Computed values

1. orthorhombic In<sub>2</sub>PdCa in Cmcm, (0 0 1) slab, t<sub>film</sub> = 11.6 Å: HSE03 vacuum work function 4.05 eV
2. monoclinic AuO in C2/c, (0 0 1) slab, t<sub>film</sub> = 7.7 Å: GGA-PBEsol vacuum work function 5.91 eV
3. orthorhombic PtIr<sub>5</sub> in Cmmm, (1 0 0) slab, t<sub>film</sub> = 5.8 Å: GGA-PBEsol vacuum work function 5.57 eV
4. Ti2Ru in Cmcm, (010) surface, 13.2 Å film: vdW-DF-cx vacuum work function 4.54 eV
5. ScAgGa in Immm, (100) surface, 6.7 Å film: HSE vacuum work function 4.20 eV
6. F6 Na1 Rh1(001) in #225, 8.3-Å-thick slab: GGA-PBEsol vacuum work function 7.77 eV
7. cubic GaZnScCa in F-43m, (1 1 0) slab, t<sub>film</sub> = 7.3 Å: HSE vacuum work function 3.62 eV
8. trigonal Al<sub>2</sub>Ta<sub>4</sub>CN in P-3m1, (11-20) slab, t<sub>film</sub> = 7.5 Å: HSE vacuum work function 3.74 eV